DFT results

Pb₃Ru₃O₁₀ (P3̄m1) / DFT-r2SCAN / bulk modulus B_0 150 GPa
Cu₂Te₃I₂ (R3̄m) / r2SCAN+rVV10 / crystallographic density D_x 5.88 g cm⁻³ / energy relative to competing phases 73 meV per atom / energy of cohesion 2.74 eV per atom